Computed values

| compound | space group | theory | remark | mixing enthalpy with respect to Imm2 Al₃As₂Sb and Imm2 Al₃As₂P [meV/atom] |
|---|---|---|---|---|
| Al6As4SbP | Cm | PBE+D3(BJ) | doubtful: it includes the strain energy of another functional's geometry | 8.975 |